crystal	symmetry	case	theory	remark	result
an extra Ta atom in amorphous Ru72B28	-	relaxed from the largest voids, mean over sites	PBEsol on r²SCAN geometries	not checked against measurements; a learned potential made the glass	solution energy relative to bulk Ta -0.17 eV
wurtzite CdS (P63mc) with Ga on 1.39% of the Cd sites (2.8×10²⁰ cm⁻³)	-	periodic array of neutral dopants, at the undoped r2SCAN+rVV10 lattice, no spin-orbit coupling	LAK on r²SCAN geometries	not checked against measurements	ΔE on doping of the lowest split VBM level -0.254 eV; spectral weight carried by the lowest component of the split valence band maximum 9 %; change in energy with doping of the next-to-lowest level arising from valence band edge splitting 0.000 eV; weight of the second-lowest split VBM level in the spectral function 88 %
GaN (gallium nitride)	-	As_N–Mn_Ga pair, ground-state structure at each charge state q	DFT-HSE06	not checked against measurements	ε(+1/0) − E_VBM at ΔV/V = -1.5% (hydrostatic) 1.167 eV; ε(+1/0) − E_VBM at ΔV/V = +1.5% (hydrostatic) 1.105 eV; Fermi level above E_V at which the stable charge state changes between +1 and 0, with -2% biaxial strain in the (001) plane 1.233 eV; Fermi level above E_V at which the stable charge state changes between +1 and 0, with +2% biaxial strain in the (001) plane 0.902 eV; (+1/0) charge transition level above the VBM at -1% strain under uniaxial stress along [100], most favorable defect orientation 1.153 eV; (+1/0) charge transition level above the VBM at +1% strain under uniaxial stress along [100], most favorable defect orientation 1.128 eV
rutile tin dioxide	-	Ga_Sn–H_i pair, charge +1, spin 1/2, about C1 symmetry, nucleus: Sn with 6 O at 2.03 to 2.22 Å, 4.9 Å from the atom with the most spin	DD-PBE0 on HSE06 geometries	the isotropic part lacks core polarization	isotropic component of the tin-119 hyperfine tensor 12.6 MHz; anisotropic ¹¹⁹Sn hyperfine coupling constant b (A∥ = a + 2b) -0.66 MHz
Ta on Hf's site near the interface of amorphous HfO2 on amorphous SiO2	-	0.1 Å into the amorphous HfO2 from interface 2, at a site bonded to 7 O	TASK	one site in one model; shallow levels aren't counted; includes a wider rearrangement of the stack	preferred charge state for a Fermi level at the valence band top of amorphous HfO2 1 e; stable charge q with the Fermi energy at the amorphous HfO2 conduction-band edge -4 e
(110) CuCl	-	reaction Cu(C2H5)* → Cu vacancy + Cu(C2H5)(g) at a top Cu atom (originally bonded to 3 Cl), surface unit cell of 1.60 nm²	ωB97M-V//r²SCAN+rVV10	not checked against measurements; the whole slab distorted, so it may not be the real surface	desorption energy of the volatile etch product 2.32 eV
monoclinic hafnium oxide	P21/c	Zr_Hf–N_i pair, q = 0, S = 1/2, approximately C1 symmetry	DFT-HSE06	this charge is never the stable one	spin population summed over all Hf atoms -0.01 electrons; spin population summed over all N atoms 0.70 electrons; spin population summed over all O atoms 0.31 electrons; spin population summed over all Zr atoms 0.00 electrons
exchange reaction AlH(CH3)2(g) + GeH4(g) → AlH2(CH3)(g) + GeH3CH3(g)	-	-	ωB97X-D3(BJ)	-	d(Al–H) of the new bond in the first product 1.59 Å; Mayer bond order (MBO) of the newly formed Al–H bond in the first product 0.95; charge on Al in the first product from Hirshfeld population analysis 0.52 e; Ge-C distance (new bond, second product) 1.95 Å; Ge–C Mayer bond order in the second product (new bond) 1.06; Ge Hirshfeld charge (product 2) 0.28 e
first activated complex formed as HF splits the germanium–oxygen bond of GeH(SiH3)2-OH (a cluster mimicking SiGe) in aqueous solution	-	3 further explicit waters, etchant at 1 mol/L, associative path; at this point: Ge-F forms and 4 H transfers	ωB97M-V/SMD//B3LYP-D4	-	Wiberg index of the scissile Ge–O bond to the leaving group 0.54; IAO charge on the central Ge atom 0.49 e; IAO partial charge of the leaving oxygen atom -0.87 e; WBI(Ge–F, forming) 0.21
isolated W adatom on Ru(0001) whose top layer contains Ti at a fraction of 1/4	-	-	DFT-PBEsol	not checked against measurements; the added element's arrangement is assumed	surface migration energy by the hopping mechanism, easiest direction 1.768 eV
MoSi2 (molybdenum disilicide)	I4/mmm	free-standing (101) slab, 1.19 nm thick,, slab of 12 atomic layers cleaved to leave Si 0.99 Å above the underlying Mo plane on each face, upper face carrying an ordered array of 7.4 O adatoms per nm²	DFT-r2SCAN	not checked against measurements	surface binding energy per adsorbed O atom with respect to ½ O2 (negative if favourable, not ZPE-corrected) -3.26 eV
gaseous RuCl2(CO)4	-	name: tetracarbonyldichlororuthenium	binary-encounter-Bethe (BEB) theory on Hartree-Fock orbitals with an ωB97M-V threshold	not checked against measurements	k_ion (Maxwellian electrons, k_BT = 2 eV) 4e-16 m³/s; k_ion (Maxwellian electrons, k_BT = 3 eV) 3.4e-15 m³/s
[As(H2PO4)2(OH)]⁰(aq)	-	trigonal pyramidal, singlet, ligand bound by 2 phosphoryl O, protonated at phosphoryl O ×4; ligand, in any protonation state: phosphate	B3LYP-D4/C-PCM with 12 explicit outer waters	-	⟨r(As–O_phosphoryl)⟩ 1.867 Å; mean As–O(hydroxo) distance 1.773 Å; total number of HBs donated to the outer solvating waters 3; number of hydrogen bonds accepted from outer-sphere water molecules 5
an adatom of F on free-standing monolayer WS2 (2H) under 2% biaxial compression	-	-	DFT-HSE06	-	maximum stable charge state 1 e; minimum stable charge state -1 e
the gas-phase protolysis Ru(acac)2(CO)2 + HCOOH → Ru(HCOO)(acac)(CO)2 + Hacac	-	Hacac: acetylacetone (enol), acac: acetylacetonate	r²SCAN-D4//ωB97X-D3(BJ)	the same calculation in ωB97M-V missed its lab check on transition metals' reaction enthalpies	ΔH_r(T = 298 K) 33.7 kJ/mol
iridium interstitial in amorphous Si2N2O	-	total charge +3, E_F halfway between the band edges, sample mean over cells with the metal at each cell's lowest-energy site	HSE06 on r²SCAN geometries	not checked against measurements; a learned potential made the glass; the guest binds to a flaw of the glass in some cells	solution energy relative to a free Ir atom 1.56 eV
formation of Mo(C2H5)Br4I from MoBr4 and CH3CH2I by gas-phase oxidative addition	-	-	ωB97M-V//ωB97X-D3(BJ)	this method missed its lab check on transition metals' reaction enthalpies	ΔH_r(T = 298 K) 148.8 kJ/mol; Δ_rG(100 °C, 1 bar) 221.0 kJ/mol; Δ_rG(200 °C, 1 bar) 239.6 kJ/mol; Δ_rG(300 °C, 1 bar) 257.9 kJ/mol; Δ_rG(400 °C, 1 bar) 275.8 kJ/mol
ordered In0.25Al0.75As	P-43m	Pd_Al, chemically ordered alloy	DFT-r2SCAN	-	net atomic charge of Pd from Bader analysis, defect charge state +1 -0.06 e; net atomic charge of Pd from Bader analysis, defect charge state 0 -0.06 e
initially bare hexagonal La2O3(0001) after adsorption of 7.5 HCl per nm²	-	reaction HCl(g) → HCl(surface, split or whole), surface unit cell of 1.20 nm²	rev-vdW-DF2//r²SCAN+rVV10	not checked against measurements; a rebuilt layer, which a real surface needn't reach	cumulative average reaction energy up to this coverage, starting from zero -2.01 eV; mean ΔE_rxn from 5.8 nm⁻² up to this coverage -2.10 eV
O on N's site with added H near the interface of Si3N4 on the polar faces of GaN	-	1.4 Å into the GaN from interface 1, the Ga face, (0001), of GaN against Si3N4	DFT-r2SCAN	one site in one model; shallow levels aren't counted; its depth differs with its charge	equilibrium charge state with E_F = E_VBM of GaN 2 e; favored charge state under n-type-limit conditions, E_F = E_C of GaN 0.00 e
amorphous In-Ga oxide (In:Ga = 1:5)	-	O atom (neighbours Ga at 1.93 Å (which has 4 O), Ga at 1.96 Å (4 O), Ga at 2.00 Å (5 O); 1.98 Å from the defect) at an O vacancy (charge +2; the missing O was bonded to 3 Ga; nearest metals Ga at 1.8 Å, Ga at 2.0 Å, Ga at 2.3 Å, Ga at 2.5 Å and Ga at 3.2 Å)	LAK ΔSCF on r²SCAN geometries	not checked against measurements; a learned potential made the glass; includes a lasting rearrangement of the glass; without the cell's charged background, about 0.2 eV higher per unit of positive charge	ΔBE(O 1s) relative to the O mean in the defect-free film 0.40 eV
cubic indium oxide	-	Al_In–Zn_In pair, charge 0, spin 1/2, on the In site with 6 O at a mean 2.18 Å and the In site with 6 O at a mean 2.19 Å, about C1 symmetry, nucleus: In with 6 O at 2.13 to 2.27 Å, 4.89 Å from the atom with the most spin	DD-PBE0 on HSE06 geometries	a lower, rearranged state exists	spin density integrated over the atom's Voronoi cell 0.000 electrons
the second transition state in the aqueous cleavage of the Si-N bond of SiH(OH)2-NHSiH3 (a cluster model of silicon nitride) by OH⁻ with N(CH3)4⁺	-	3 further explicit waters, etchant at 1 mol/L, its parts already together, associative path; at this point: Si-N breaks and 2 H transfers	B3LYP-D4/C-PCM	-	Si–N_LG distance (LG: leaving group) 1.989 Å; imag. freq. (abs. value) 1076 cm^-1
amorphous In-Zn-O with In:Zn = 1:5	-	O atom (bonded to 4 Zn; 2.69 Å from the defect) at interstitial H (charge +1; as a hydroxyl; nearest metals Zn at 2.4 Å, Zn at 2.5 Å, Zn at 2.5 Å, Zn at 2.6 Å and Zn at 2.6 Å)	LAK on r²SCAN geometries	such values missed their lab check; a learned potential made the glass; includes a lasting rearrangement of the glass	NQCC C_Q for ¹⁷O -1.49 MHz
reaction RhCl(CO)2* → RhCl(CO)* + CO* on Si-terminated MnP-type RhSi(011) (axes b < a < c) precovered with 7.6 I per nm²	-	1.58 nm² surface supercell	optB88-vdW//rev-vdW-DF2	the same calculation in rev-vdW-DF2 missed its lab check on clean surfaces' barriers; the layer rearranges into a higher form than its reference, and a lower one may exist; it binds differently on the clean surface	transition-state energy relative to that on the clean surface, both referenced to the gas phase 2.98 eV
InGaZnO4 (amorphous, surface OH: 6.9 nm⁻²)	-	band of the Ga-O stretch of OH bonded to Ga (one mode per cell) at the reacting site after the step O-SiH3* + H2O → O-SiH2(OH)* + H2 (earlier: SiH3(NiPr2) binds at O-H and loses NiPr2 as HNiPr2), 1.2 nm² supercell	r²SCAN+rVV10	one small patch, and a learned potential made the glass; the product may have lower forms	⟨d⟩ of the stretching bonds 1.833 Å; longitudinal interatomic force constant (Cartesian IFC) of the bond 15.6 eV/Å²
the reactant complex of the gas-phase ligand exchange Ni(acac)2 + Si2H6 → NiH(acac) + CH3C(O)CHC(CH3)OSiH2SiH3	-	triplet; acac: acetylacetonate	PW6B95-D3(BJ)//ωB97X-D3(BJ)	not checked against measurements; a ground state's spin is unsure	enthalpy relative to the separated reactants at 298 K -25.4 kJ/mol
the product complex of the gas-phase ligand exchange MoOF4 + Al(N(CH3)2)3 → MoO(N(CH3)2)F3 + Al(N(CH3)2)2F	-	singlet	ωB97X-D3(BJ)	-	entropy relative to the separated reactants at 298 K and 1 bar -197.0 J/(mol K); molybdenum–nitrogen interatomic distance for the additional bond joining the reactants 2.32 Å; bond order (Mayer) of the additional Mo···N bonding interaction between the reactants 0.47; Hirshfeld charge of the first reactant fragment -0.13 e
amorphous InGaZnO_x (In/Ga/Zn molar ratio 3/1/1)	-	O atom (bonded to 3 In; 2.48 Å from the defect) at an O vacancy (charge +2; the missing O was bonded to 3 In and 1 Zn; nearest metals In at 2.5 Å, In at 2.6 Å, Zn at 2.7 Å, In at 2.9 Å and In at 3.4 Å)	LAK on r²SCAN geometries	such values missed their lab check; a learned potential made the glass	NQCC C_Q for ¹⁷O 4.09 MHz
RhCl2* → RhCl* + Cl* on Rh(211) precovered with 3.7 P/nm²	-	1.07 nm² surface supercell	harmonic transition-state theory on rev-vdW-DF2	this method missed its lab check on clean surfaces' barriers	log10 k_fwd (s⁻¹) at 200 °C 11.9; log10 k_fwd (s⁻¹) at 300 °C 12.0; log10 k_fwd (s⁻¹) at 400 °C 12.0; log10(k_rev/s⁻¹) at 300 °C, per site at unit coverages 8.3
solid Re(C10H8N)(CO)3 (C10H8N has SMILES C1=C[N-]C(=C2C=CC=C2)C=C1)	-	4 formula units per primitive cell of the P21/c molecular crystal	rev-vdW-DF2	-	ρ_calc 2.336 g/cc; length of the unique-axis lattice vector 8.283 Å; lowest Γ-point optical phonon wavenumber 25 cm^-1
Cu in place of Si at the coincidence heterointerface of tetragonal WSi2(110) and Si-terminated zinc-blende (3C) SiC(111)	-	solute coverage 1 atom per 0.71 nm², 4:9 coincidence cell, 0.2° rotation, SiC strained -1.7% and -2.5%	DFT-r2SCAN	not checked against measurements; an idealized interface, with no sites tried inside the SiC; includes a transfer of charge that parted faces wouldn't have	segregation energy at the SiC fracture surface relative to substitutional solute in bulk WSi2 (negative if favourable) 0.64 eV